Computed values

formula  case  functional  remark  HOMO energy relative to the vacuum level on the atom's side [eV]  E_LUMO vs. vacuum level on the side with the atom [eV]
one Pt atom on free-standing monolayer 1H-MoS2 with O in place of both S atoms of one column  where it lands, in a periodic sheet of 81 atoms  HSE06+rVV10 on r²SCAN+rVV10 geometries  -  -6.07  -4.20
single Ga adatom on freestanding single-layer h-BN with an B-centred tetravacancy (central B and its three neighbours removed)  adsorption configuration, supercell of 68 atoms excluding the adatom  HSE06+rVV10 on r²SCAN+rVV10 geometries  -  -3.74  -2.57
single Ir adatom on suspended single-layer 1H-MoS2 in which one vertical S pair is replaced by O  adsorption configuration, supercell of 81 atoms excluding the adatom  r²SCAN+rVV10  -  -5.58  -4.95
one K atom on free-standing monolayer h-BN with a four-atom hole (one N and its three neighbours) whose 6 rim atoms each carry one H  where it lands, in a periodic sheet of 74 atoms  r²SCAN+rVV10  -  -2.61  -1.75
one Rh atom on free-standing monolayer h-BN with a 21.8° tilt boundary of pentagons and heptagons, with B-B bonds  where it lands from above, in a periodic sheet of 96 atoms  HSE06+rVV10 on r²SCAN+rVV10 geometries  the cell has a second, opposite boundary  -5.22  -2.53
Cu adatom on a free-standing 1H-MoS2 monolayer with a V_S2 column vacancy (top and bottom S of the same column missing)  adsorption configuration, supercell of 79 atoms excluding the adatom  HSE06+rVV10 on r²SCAN+rVV10 geometries  -  -5.56  -4.46
Cu adatom on freestanding pristine 1H-WSe2 monolayer, biaxially stretched by 2%  adsorption configuration, supercell of 81 atoms excluding the adatom  r²SCAN+rVV10  -  -4.04  -3.92
one Sc atom on a substrate-free 1H-WSe2 single layer with an isolated Se vacancy in the upper atomic plane of Se  adsorbed state reached from the upper face, periodic substrate layer of 80 atoms  HSE06+rVV10 on r²SCAN+rVV10 geometries  -  -4.89  -3.83
one Na atom on free-standing monolayer 1H-MoSe2 with two Se vacancies, one in each face and as close as they can be  where it lands, in a periodic sheet of 79 atoms  r²SCAN+rVV10  -  -4.54  -3.94
single Re atom on freestanding pristine monolayer 1T-ZrS2  adsorption configuration, supercell of 48 atoms excluding the adatom  r²SCAN+rVV10  -  -5.49  -5.21
one Au atom on free-standing pristine monolayer 1H-WSe2  where it lands, in a periodic sheet of 81 atoms  HSE06+rVV10 on r²SCAN+rVV10 geometries  -  -5.08  -4.21
one Re atom on suspended single-layer 1H-MoS2 with a vacancy cluster of one Mo plus three nearest-neighbour S atoms, cut from the top face  adsorbed state reached from the upper face, periodic substrate layer of 77 atoms  HSE06+rVV10 on r²SCAN+rVV10 geometries  -  -6.03  -5.23
single Fe adatom on freestanding single-layer h-BN with an B-centred tetravacancy (central B and its three neighbours removed)  adsorption configuration, supercell of 68 atoms excluding the adatom  HSE06+rVV10 on r²SCAN+rVV10 geometries  -  -3.86  -2.02
Sn (single atom) / free-standing pristine 1L 1H-WSe2  adsorption configuration, supercell of 81 atoms excluding the adatom  r²SCAN+rVV10  -  -4.50  -3.66
Ni adatom on freestanding 1H-MoS2 (monolayer) with one Mo atom substituted by Re  adsorption configuration, supercell of 81 atoms excluding the adatom  r²SCAN+rVV10  the spin state depends on the k-mesh  -4.42  -4.24
one Ni atom on free-standing pristine monolayer h-BN, at 4% biaxial tension  where it lands, in a periodic sheet of 72 atoms  HSE06+rVV10 on r²SCAN+rVV10 geometries  -  -4.79  -2.27
one Na atom on free-standing monolayer 1H-WSe2 with a vacancy of one W and all its six Se neighbours  where it lands, in a periodic sheet of 74 atoms  r²SCAN+rVV10  -  -5.12  -4.93
Ag adatom on pristine freestanding monolayer h-BN  adsorption configuration, supercell of 72 atoms excluding the adatom  HSE06+rVV10 on r²SCAN+rVV10 geometries  -  -4.53  -2.96
one Rh atom on a substrate-free 1H-WS2 single layer with an isolated S vacancy in the upper atomic plane of S  adsorbed state reached from the upper face, periodic substrate layer of 80 atoms  HSE06+rVV10 on r²SCAN+rVV10 geometries  -  -6.01  -4.30
Zn (single atom) / free-standing pristine 1L 1H-MoTe2  adsorption configuration, supercell of 63 atoms excluding the adatom  HSE06+rVV10 on r²SCAN+rVV10 geometries  -  -5.32  -3.79
lone Sr atom on a substrate-free h-BN monolayer having a single vacancy at an N site  adsorbed state reached from the upper face, periodic substrate layer of 71 atoms  r²SCAN+rVV10  -  -3.23  -2.23
one Cu atom on suspended single-layer 1H-MoSe2 with a vacancy cluster of one Mo plus three nearest-neighbour Se atoms, cut from the top face  adsorbed state reached from the upper face, periodic substrate layer of 77 atoms  HSE06+rVV10 on r²SCAN+rVV10 geometries  -  -5.57  -4.86
Ta adatom on free-standing single-layer 1H-MoS2 with a 21.8° tilt boundary of 5- and 7-fold rings containing S-S bonds  adsorption configuration, supercell of 120 atoms excluding the adatom  r²SCAN+rVV10  the cell has a second, opposite boundary  -5.51  -5.44
one In atom on free-standing monolayer GaS with one S vacancy in the upper face  where it lands from above, in a periodic sheet of 63 atoms  HSE06+rVV10 on r²SCAN+rVV10 geometries  -  -5.06  -4.09